First-principles data

| crystal | symmetry | system | theory | result |
|---|---|---|---|---|
| intermetallic Ta6GaAl | P-6m2 | on the lattice of Zr6GaAl | DFT-PBEsol | near-Fermi-level density of states (DOS, window half-width ≈ 0.2 eV) 1.494 states/eV per atom |
| intermetallic Ta4Mo3 | I4/mmm | -1% uniaxial strain along [100] | DFT-PBEsol | near-Fermi-level density of states (DOS, window half-width ≈ 0.2 eV) 0.788 states/eV per atom; energy difference ΔE with respect to the unstrained lattice 1.241 meV/atom; uniaxial stress (+ tensile, − compressive) -2.554 GPa |